Simulation summary

r²SCAN gives the Hf_Ni defect in B20 NiSi [P213] (1 out of 16) a lattice constant a of 4.527 Å, a mean distance from the doped site to its 7 nearest neighbours of 2.568 Å and a change in volume per atom of 4.239 %.
HSE06 predicts that orthorhombic BeHgZnS3 [Imm2] has a lattice constant a of 3.750 Å, a lattice constant b of 3.759 Å, a lattice constant c of 16.72 Å, a density of 5.231 g/cm³, a mean distance to the nearest neighbour of 2.283 Å and a shortest distance between two atoms of 2.166 Å.